{"formula": "bond breaking in a free ClF molecule to give neutral Cl and F atoms", "xc": "r²SCAN-D4//ωB97X-D3(BJ)", "remark": "not checked against measurements", "bond dissociation energy at 0 K [eV]": 2.59}
{"formula": "the gas-phase dissociation BCl2(PH3) → BCl2 + PH3", "xc": "PBE0-D3(BJ)//ωB97X-D3(BJ)", "remark": "not checked against measurements", "bond dissociation energy at 0 K [eV]": 1.02}